Calculated properties

Formula  Space group  Case  Functional  Linear thermal expansion at 300 K in dynamics under a potential corrected by DFT [10⁻⁶/K]
Pr2MoO6  I41/acd  temperature: 1600  PET-OMat corrected by r2SCAN, by classical dynamics at 300 K  11.7
WSbO5F  Cc  temperature: 1200  PET-MAD corrected by r2SCAN, by classical dynamics at 300 K  3.4